Computed values

transition-state theory on ωB97M-V//r²SCAN+rVV10 predicts that the reaction CHO2* + H* → HCOOH at a full inhibitor layer of HCOOH (bound by HCOOH + NH2* → CHO2* + NH3; 4.3 per nm²) on NH2/NH-terminated amorphous Si3N4 (4.3 NH2/nm², 4.3 NH/nm²) (1.16 nm² cell) (remark: r2SCAN+rVV10 missed its lab check on layers' densities and losses; its edge-sharing tetrahedra may be unusually reactive; no saddle was found; one patch of a glass that a learned potential made; the loss may only thin the layer; the slab has a lower form; with estimated vibrations) has a log₁₀ of the net reaction rate per surface site (s⁻¹) at 150 °C, side reactions ignored of -41.4, a log₁₀ of the net reaction rate per surface site (s⁻¹) at 250 °C, side reactions ignored of -30.3, a log₁₀ of the net reaction rate per surface site (s⁻¹) at 350 °C, side reactions ignored of -22.8 and a log₁₀ of the net reaction rate per surface site (s⁻¹) at 450 °C, side reactions ignored of -17.4.
HSE06 on r²SCAN geometries predicts that an O atom (bonded to 3 In and 1 Ga; 3.20 Å from the defect) at an O vacancy (charge +2; the missing O was bonded to 3 In and 1 Ga; nearest metals In at 2.4 Å, In at 2.4 Å, In at 2.7 Å, Ga at 3.0 Å and Ga at 3.5 Å) in amorphous In-Ga-O with In:Ga = 3:1 (remark: such values missed their lab check; a learned potential made the glass; includes a lasting rearrangement of the glass) has a ¹⁷O quadrupolar coupling constant C_Q of -3.01 MHz.
BEEF-vdW on rev-vdW-DF2 geometries predicts that an ordered monolayer of the thiol C12H26S (R-SH → RS* + H*, R = dodecyl, H* on a surface anion) on bare monoclinic HfO2(001) substrate (2.53 molecules per nm², 2 per cell) (remark: not checked against measurements; includes a rearrangement of the surface) has a monolayer formation energy per molecule from the uncoated substrate and the vapor (negative values favorable) of -1.87 eV.
a collision-limit estimate on PBE0-D3(BJ) predicts that the gas-phase reaction AgCl(NH3) → AgCl + NH3 (remark: not checked against measurements) has a log10 of the upper limit to the high-pressure-limit rate constant (s⁻¹) at 200 °C of 3.5, a log10 of the upper limit to the high-pressure-limit rate constant (s⁻¹) at 300 °C of 5.8 and a log10 of the upper limit to the high-pressure-limit rate constant (s⁻¹) at 400 °C of 7.5.
DFT-LDA predicts that single-layer GaS topped by a parallel SnS2 monolayer that slides to take the stacking sequence from AbbA BcA to AbbA CaB (sites lettered from the bottom, anions in capitals, strained to a common lattice) (remark: not checked against measurements) has a peak interlayer shear stress (out of AbbA BcA stacking) of 347 MPa.
B2GP-PLYP-D3(BJ)//ωB97X-D3(BJ) gives the gas-phase ion-pair formation e⁻ + ZrCpMe2 → ZrMe2⁺ + Cp⁻ + e⁻ (remark: not checked against measurements) a thermodynamic energy threshold E_thr at 0 K of 9.02 eV.
rev-vdW-DF2//r²SCAN+rVV10 predicts that the reaction N(surface) + 3/2 Cl2(g) → 3 Cl(surface) + 1/2 N2(g) on initially clean (10-10) surface of AlN after 2.2 N per nm² have each been replaced by 3 Cl (0.93 nm² cell) (remark: not checked against measurements) has a coverage-averaged reaction energy, 0 → this coverage of -6.45 eV.
CCSD(T)//PBE0-D3(BJ) predicts that the gas-phase reaction ZrCp(OH)3 → ZrCp(OH)2 + OH (remark: not checked against measurements) has a bond-breaking enthalpy at 298 K of 488.1 kJ mol⁻¹.
r²SCAN+rVV10 gives the etch reaction LaF3(s) + 3 H2(g) → LaH3(g) + 3 HF(g) of bulk LaF3 [P-3c1] an overall energy of reaction per atom etched of 12.24 eV.
HISS gives Re on Ga's site in zinc-blende GaAs [F-43m] (net spin 1 μB at charge +1 and 0 μB at charge 0) (remark: from an extrapolated curve; such barriers missed their lab check, and real ones can be far lower) a classical hole capture barrier at charge 0 from the configuration coordinate diagram of 0.31 eV.
DFT (PBEsol) predicts that the Ba3Zr2O7 member of the Ruddlesden-Popper homologous series ((001) film at +2% biaxial strain, space group Cmcm, the ideal Ruddlesden-Popper cell's axes a ≤ b) (remark: not checked against measurements) has a lattice parameter a of 4.265 angstrom, a b-axis lattice constant of 4.265 angstrom, a unit-cell dimension c of 21.354 angstrom, a formula unit volume V_fu of 194.25 Å^3 and a mean angle subtended at a shared anion by adjacent octahedral cations of 173.8 degrees.
ωB97X-D3(BJ) gives gaseous Ni(C2H4)(CO)⁻ (doublet, anion of: carbonyl(ethylene)nickel) a Hirshfeld atomic charge of Ni of -0.20 e, a Hirshfeld partial charge on the coordinated ethylene of -0.41 e, a Hirshfeld partial charge on the carbonyl (CO) ligand of -0.39 e, a Hirshfeld spin density on Ni of 0.06, a Hirshfeld spin population on the ethylene ligand of 0.48 and a sum of Hirshfeld spin populations on C and O of the carbonyl ligand of 0.46.
LAK on r²SCAN geometries gives a Ga atom (bonded to 5 O at 1.86 to 1.98 Å) in Ga2O3 with an amorphous structure (defect-free, quenched sample 3) (remark: such values missed their lab check; a learned potential made the glass) a ⁷¹Ga NMR quadrupolar coupling parameter C_Q of 9.9 MHz.
DFT-LDA predicts that yttrium-doped wurtzite GaN (16.7% of cation sites) ((0001) film at +1% biaxial strain, one quasi-random Ga40Y8N48 cell, uniform polarization reversal through the layered hexagonal structure) has a P_s = ΔP/2 along the c axis of 117.9 μC/cm2.
rev-vdW-DF2//r²SCAN+rVV10 predicts that HNMe2 adsorbed on bare bixbyite In2O3(111) (coverage 0.56 per nm², intact) has an adsorption energy (negative if bound) of -1.21 eV.
r2SCAN meta-GGA gives a Si dangling bond (backed by two N and one O) with added H near the interface of Si4O5N2 on Si(001) (1.9 Å into the amorphous Si4O5N2 from interface 1) (remark: one site in one model; shallow levels aren't counted; a lower structure may be missing) a single stable charge state over the full range of E_F in the Si gap of 0.00 e.
detailed balance with unit sticking on rev-vdW-DF2 gives I2 on tetragonal MoSi2(112) with Si termination (remark: this method missed its lab check on binding energies) a log10 of the thermal desorption rate constant k_des in s⁻¹ at 200 °C of 2.5, a log10 of the thermal desorption rate constant k_des in s⁻¹ at 300 °C of 4.7 and a log10 of the thermal desorption rate constant k_des in s⁻¹ at 400 °C of 6.2.
RPBE gives substitutional manganese (MnAl) in fcc Al (remark: the same calculation in PBEsol missed its lab check) an isotropic elastic dipole (positive for lattice expansion) of -3.8 eV.
r²SCAN-D4/SMD//B3LYP-D4 gives the aqueous cleavage of the Si-C bond of Si(OSiH3)2(OH)-CH3 (a cluster model of a low-k organosilicate) by OH⁻ (3 further explicit waters, etchant at 1 mol/L, associative path) (remark: this method missed its lab check) a free energy of the pre-reaction complex with respect to the isolated reactants at 25 °C of -14.0 kJ mol⁻¹, a relative Gibbs energy of TS1 (Si-O bond forming and H transfer, 25 °C, separated reactants taken as zero) of 49.1 kJ mol⁻¹, a G_rel of the intermediate (adduct, 25 °C, separated reactants as reference) of 25.1 kJ mol⁻¹, a G(TS2) − ΣG(isolated reactants) for Si–C bond breaking with H transfer at 25 °C of 125.5 kJ mol⁻¹ and a ΔG of the product complex vs. separated reactants (25 °C) of -104.5 kJ mol⁻¹.
LAK with a full core hole on r²SCAN geometries predicts that an O atom (neighbours Zn at 2.02 Å (which has 5 O), In at 2.09 Å (4 O), In at 2.32 Å (5 O), In at 2.33 Å (5 O); 2.53 Å from the defect) at an O vacancy (charge +2; the missing O was bonded to 1 In, 1 Ga and 1 Zn; nearest metals Zn at 2.1 Å, Ga at 2.4 Å, In at 2.5 Å, In at 3.0 Å and Zn at 3.0 Å) in amorphous InGaZnO_x (In/Ga/Zn molar ratio 4/2/3) (1 eV broadening, energy scale calibrated to ZnO's measured peak) (remark: not checked against measurements; a learned potential made the glass) has an oxygen K-edge photoabsorption cross section at peak 1 of 4 of 0.94 Mb, an oxygen K-edge photoabsorption cross section at peak 2 of 4 of 0.62 Mb, an O K-edge NEXAFS cross section at the 3rd of 4 maxima of 0.49 Mb and a photoabsorption cross-section σ at O K-edge peak 4 of 4 of 0.46 Mb.
DD-PBE0 on HSE06 geometries predicts that a manganese dopant on a zinc site (MnZn) in wurtzite ZnO (charge +2, spin 3/2, about Cs symmetry, nucleus: Mn with 4 O at 1.77 to 1.82 Å, part of the defect and with the most spin) (remark: not checked against measurements) has a manganese-55 quadrupolar coupling constant of 72.4 MHz.
LAK + Boltzmann transport with a constant relaxation time predicts that Ti6O [#162] (r2SCAN structure) (remark: the same calculation in r2SCAN missed its lab check on Hall coefficients for a constant mean free path; the mean Hall coefficient's sign depends on the scattering that is assumed; so anisotropic that a polycrystal's value can lie far from the mean) has an initial slope dρ_H/dB of the ordinary Hall resistivity for B ∥ a at 295 K (negative if electron-like) of -2.28 ×10⁻¹⁰ m³/C, an ordinary Hall coefficient R_0 in the low-field limit (T = 295 K, H ∥ c, negative for electrons) of -1.55 ×10⁻¹⁰ m³/C and an orientationally averaged weak-field ordinary Hall coefficient at 295 K of -2.04 ×10⁻¹⁰ m³/C.
HSE06 on r²SCAN geometries gives an In atom (bonded to 5 O; 3.04 Å from the defect) at an O vacancy holding one H (charge +1; as H on metal; the missing O was bonded to 1 In, 1 Ga and 2 Zn; nearest metals Ga at 2.0 Å, Zn at 2.2 Å, Zn at 2.4 Å, In at 3.0 Å and Ga at 3.1 Å) in InGaZnO4 with an amorphous structure (remark: such values missed their lab check, which had only other elements; a learned potential made the glass) a C_Q (e²qQ/h) of ¹¹⁵In of -194 MHz.
rev-vdW-DF2 predicts that the reaction Ru(tmm)(CO)3* → Ru(CH2C(CH)CH2)(CO)3* + H* on Ru(0001) precovered with 10.1 O per nm² (1.59 nm² cell, tmm: trimethylenemethane) (remark: this method missed its lab check on clean surfaces' barriers) has an energy barrier for the surface reaction from the adsorbed initial state of 0.92 eV, a saddle-point energy with respect to the gaseous reactant of -0.53 eV and a ΔE_a,app (covered − clean), with gas-phase reference states of 2.51 eV.
ωB97X-D3(BJ) gives the pre-reaction complex for the gas-phase abstraction reaction MoF6 + H → MoF5 + HF (doublet) an entropy minus the summed entropies of the isolated reactants, all at 1 bar and 298 K of -37.4 J/(mol K), a Hirshfeld charge of the first reactant fragment of 0.00 e and a spin density summed over the first reactant's atoms of 0.01.
r²SCAN+rVV10 predicts that layered hexagonal phase of Al0.67Sc0.33N with a lanthanum cation fraction of 16.7%, constrained to stay flat (clamped to the wurtzite phase's (0001) plane at -3% biaxial strain, one quasi-random Al24Sc16La8N48 cell) (remark: not checked against measurements) has an energy difference from the wurtzite film, E − E_film(wurtzite) of 372.0 meV per formula unit.
HSE06 (partly with r²SCAN force constants) + T-matrix and Boltzmann transport predicts that an arsenic dopant on a nitrogen site (AsN) in c-BN (charge +2, no free-carrier scattering, 1e20 defects/cm³, 300 K, relaxation-time approximation) (remark: the same calculation in r2SCAN missed its lab check on dopants that give free carriers; the defect's scattering is probably a little low; rough, as its electronic state depends on the k-points; the force constants are rough) has a frequency at which the cumulative κ_L reaches 50% of its total of 5.9 THz and a phonon mean free path at 50% cumulative thermal conductivity of 120 nm.
PBE0-D3(BJ) on r²SCAN+rVV10 geometries gives the reaction Si-CH3 + HBr → Si-Br + CH4 of one molecule with one Si-CH3 bond in OSG (SiCOH) with two methyl groups per three Si atoms (modeled as Si27C18O45H54) (at one 1.85 Å bond picked as typical, with the attacked Si bonded to 3 O and 1 C, and the leaving C to 3 H and 1 Si at angles of 108°, 112° and 113° to the bond) (remark: not checked against measurements; the glass is a bond-switching model) a pre-reactive complex energy relative to the separated reactants (free molecule and empty glass) of -0.35 eV.
transition-state theory on rev-vdW-DF2//r²SCAN+rVV10 predicts that the reaction Hf(OiPr)4 → C12H27HfO4* + H* (by C-H scission; Hf(OiPr)4 = tetraisopropoxohafnium) at a full inhibitor layer of butanethiol (bound by BuSH → C4H9* + S* + ½ H2; 2.7 per nm²) on bare W(110) (1.48 nm² cell, gas at 10 Pa) (remark: not checked against measurements; an unconfirmed saddle; its electronic state is in doubt; with estimated vibrations) has an activation energy for reaction out of the adsorbed state from the Arrhenius equation at 250 °C of 1.24 eV and a common logarithm of the forward reaction rate coefficient (per second, from the adsorbed state) at 250 °C of -2.3.
r2SCAN meta-GGA gives a Zn atom (neighbours O at 1.97, 1.97, 1.99 and 2.08 Å; nearest metal Zn at 3.09 Å; 4.59 Å from the defect) at an O vacancy (charge +1; the missing O was bonded to 2 Ga and 2 Zn; nearest metals Ga at 1.9 Å, Zn at 2.4 Å, Zn at 2.4 Å, Ga at 2.7 Å and Ga at 3.5 Å) in amorphous InGaZnO_x (In/Ga/Zn molar ratio 1/3/6) (remark: a learned potential made the glass; this form is never the stable one in HSE06) an atomic s spin population ρ_s in the PAW sphere of 0.002 electrons, a n_p↑ − n_p↓ within the atomic PAW sphere of 0.001 electrons and a d component of the site-projected spin magnetisation (PAW sphere) of 0.002 electrons.
HSE06 hybrid DFT gives an O atom (bonded to 4 Zr at 2.02 to 2.82 Å; 5.7 Å into the amorphous ZrO2 from the interface) in a stack of a-ZrO2 on a-Al2O3 (remark: one small model of the interface) a q_O (IAO, ground state) of -0.80 e.
PBEsol on r²SCAN+rVV10 geometries predicts that a vacancy of O at the head-to-tail 90° domain wall on (101) in tetragonal PbTiO3 (charge +2, defect at (0.5, 0.5, 0) of the non-polar parent's cell, one defect per 89 Å² of wall) (remark: not checked against measurements; the periodic cell distorts the wall's potential step; uncorrected for its images' field, which can attract the wall; a lower bound) has an overall migration barrier of the domain wall past the defect in the easier direction of 0.194 eV and an overall migration barrier of the domain wall past the defect in the harder direction of 0.459 eV.